DFT results

| crystal | system | method | remark | result |
|---|---|---|---|---|
| OH-covered SiO2 (101) surface (α-cristobalite model) with 4.9 (Si-O)3Si-OH groups per nm² | etch step (*O)3SiF + H2O(g) → (*O)2SiF(OH) + *OH (H2O breaking the Si-O back bond), simulation cell with a 1.63 nm² cross-section parallel to the surface | rev-vdW-DF2//r2SCAN+rVV10 | not checked against measurements | E_ads of the reactant prior to reaction (more negative = stronger binding) -0.64 eV; E(product) − E(separated reactants) 0.55 eV; reaction energy from the separated reactants to the product, at the best site found -0.11 eV |
| Si(100)-(2×1) fully terminated by H–Si–Si–OH dimers, all oriented the same way along the row | reaction O-H* + MgCp2 → O-Mg(C5H5)* + CpH (first ligand exchange), calculated in a cell of 1.18 square nanometers | rev-vdW-DF2//r2SCAN+rVV10 | not checked against measurements; a ligand has slipped in that state | E(pre-reaction complex) − E(surface) − E(gas-phase reactant) -0.74 eV |